With r2SCAN-D4/SMD//B3LYP-D4 with no outer waters, we obtain for the aqueous conversion of [Hf(SO4)(H2O)7]²⁺ (square antiprismatic, singlet, ligand bound by 1 sulfuryl O) to [Hf(SO4)(H2O)6]²⁺ (dodecahedral, singlet, ligand bound by 2 sulfuryl O) (balanced by liquid water; ligand, in any protonation state: sulfate) (remark: not checked against measurements) a standard Gibbs energy change at 25 °C of -9.8 kJ/mol. With PBEsol on r2SCAN geometries, we obtain for B on In's site at the antiphase boundary on (110) in InP [F-43m] (after sliding sideways from the ideal structure, charge 0) (remark: not checked against measurements; the reference site may not be converged) a segregation energy (on the site nearest the fault plane, negative if bound) of -0.200 eV. Calculations on the dissociation of SiBr<sub>2</sub>I<sub>2</sub>* into SiBr<sub>2</sub>I* and I* on Si-terminated hexagonal MoSi<sub>2</sub>(10-11) with optB88-vdW//rev-vdW-DF2 (remark: not checked against measurements; the surface itself rearranges) yield a reaction energy (each species adsorbed separately) of -1.35 eV. Calculations on SiH<sub>4</sub> adsorbed on OH/H<sub>2</sub>O-terminated AlN(0001), 3 OH and 1 H<sub>2</sub>O per 4 top Al atoms (not dissociated, surface concentration 1.00E14 cm-2) with r2SCAN+rVV10 (remark: the slab has an unscreened polarization field; the surface is metastable, as it has a lower form) yield a shortest nonbonded distance from adsorbate Si to surface O of 3.15 Å and a largest change in Si-H bond length on adsorption of 0.003 Å.